Calculated properties

Co4LiGaGe2 (P4/nmm), (2,2) superlattice / DFT-PBEsol / D_calc 8.569 g/cm^3 / mean nearest-neighbor separation 2.401 Å / unit-cell parameter a 3.997 Å / cell length c 11.10 Å / average bond length from Ga to its 8 closest atoms 2.433 Å / average bond length from Li to its 8 closest atoms 2.433 Å
SrEu2Bi2 (P-3m1) / DFT-PBEsol / D_calc 7.342 g/cm^3 / mean nearest-neighbor separation 3.325 Å / unit-cell parameter a 5.587 Å / cell length c 6.774 Å / average bond length from Eu to its 11 closest atoms 3.696 Å
Sc4Mn2Fe2Si3Ge (Pm), (2,2) superlattice / DFT-r2SCAN / D_calc 4.729 g/cm^3 / mean nearest-neighbor separation 2.572 Å / unit-cell parameter a 6.678 Å / cell length b 3.826 Å / cell length c 7.675 Å / lattice parameter β (conventional cell) 90.31 °
ordered Nb3Te0.5S0.5 (Pm-3), (1,1) superlattice / DFT-r2SCAN / D_calc 8.603 g/cm^3 / mean nearest-neighbor separation 2.640 Å / unit-cell parameter a 5.173 Å / average bond length from Te to its 12 closest atoms 2.898 Å / average bond length from S to its 12 closest atoms 2.885 Å
LiMgIr4Sn4 (P2_1/m), (2,2) superlattice / DFT-r2SCAN / D_calc 11.44 g/cm^3 / mean nearest-neighbor separation 2.668 Å / unit-cell parameter a 8.825 Å / cell length b 4.315 Å / cell length c 9.722 Å / lattice parameter β (conventional cell) 90.05 °
SrNiCuGe (P6_3mc) / DFT-r2SCAN / D_calc 5.959 g/cm^3 / mean nearest-neighbor separation 2.561 Å / unit-cell parameter a 4.146 Å / cell length c 10.57 Å / average bond length from Ge to its 6 closest atoms 2.428 Å
BaSrCoGe (Pm), (2,2) superlattice / DFT-r2SCAN / D_calc 4.491 g/cm^3 / mean nearest-neighbor separation 2.814 Å / unit-cell parameter a 9.890 Å / cell length b 4.194 Å / cell length c 13.00 Å / lattice parameter β (conventional cell) 102.2 °
ordered Zr2Te0.5Se0.5 (C2/m) / DFT-r2SCAN / D_calc 6.789 g/cm^3 / mean nearest-neighbor separation 2.841 Å / unit-cell parameter a 26.06 Å / cell length b 3.569 Å / cell length c 6.185 Å / lattice parameter β (conventional cell) 103.6 °
TiCu2 (P6/mmm) / DFT-r2SCAN / D_calc 7.437 g/cm^3 / mean nearest-neighbor separation 2.468 Å / unit-cell parameter a 4.226 Å / cell length c 2.526 Å / average bond length from Cu to its 11 closest atoms 2.623 Å
Li2AgAuP4 (P1), (1,1) superlattice / DFT-PBEsol / D_calc 5.387 g/cm^3 / mean nearest-neighbor separation 2.338 Å / unit-cell parameter a 5.362 Å / cell length b 5.644 Å / cell length c 5.667 Å / average bond length from Au to its 2 closest atoms 2.379 Å
ordered In0.5Ga0.5P (P3m1), (3,3) superlattice / DFT-r2SCAN / D_calc 4.460 g/cm^3 / mean nearest-neighbor separation 2.430 Å / unit-cell parameter a 4.000 Å / cell length c 19.87 Å / average bond length from In to its 4 closest atoms 2.512 Å / average bond length from Ga to its 4 closest atoms 2.413 Å
Ca4LaLuGe2N2 (P4/mmm), (1,1) superlattice / DFT-r2SCAN / D_calc 4.917 g/cm^3 / mean nearest-neighbor separation 2.560 Å / unit-cell parameter a 4.758 Å / cell length c 9.661 Å / average bond length from La to its 2 closest atoms 2.552 Å / average bond length from Lu to its 2 closest atoms 2.278 Å
Pb3SnSeSTe2 (Cm), (1,1) superlattice / DFT-r2SCAN / D_calc 7.373 g/cm^3 / mean nearest-neighbor separation 2.956 Å / unit-cell parameter a 14.96 Å / cell length b 4.421 Å / cell length c 7.617 Å / lattice parameter β (conventional cell) 98.38 °
Zn2In2As2SeS (Pm), (2,2) superlattice / DFT-HSE06 / D_calc 5.105 g/cm^3 / mean nearest-neighbor separation 2.492 Å / unit-cell parameter a 8.272 Å / cell length b 4.165 Å / cell length c 11.73 Å / lattice parameter β (conventional cell) 90.58 °
Y4PdAuPb2 (Pm), 1 + 1 superlattice / DFT-r2SCAN / D_calc 8.500 g/cm^3 / mean nearest-neighbor separation 3.002 Å / unit-cell parameter a 6.130 Å / cell length b 4.487 Å / cell length c 8.144 Å / lattice parameter β (conventional cell) 110.6 °
Co2HfSiGe (P4/mmm), (2,2) superlattice / DFT-r2SCAN / D_calc 9.705 g/cm^3 / mean nearest-neighbor separation 2.364 Å / unit-cell parameter a 3.734 Å / cell length c 9.747 Å / average bond length from Si to its 5 closest atoms 2.234 Å / average bond length from Ge to its 5 closest atoms 2.311 Å